Simulation summary

A surface Cu atom (bonded to 9 Cu, and to N of the adsorbate; 0.2 Å above the adsorbate-free surface's top heavy atom; one of 2 alike) beside the adsorbed product of the step Ti(NMe2)4 → Ti(NMe2)3* + NMe2* on pristine copper (111) substrate (at a coverage of 1.14/nm²) was studied in PBEsol ΔSCF on r2SCAN+rVV10 geometries (remark: its lab check passed, but had no case like this; the product may have lower forms), where its core-level Cu 2p3/2 binding energy (from the Fermi level, calibrated to one measured line) equals 932.47 eV and its core-level Cu 2p3/2 binding-energy shift (relative to the substrate's own line) equals -0.34 eV.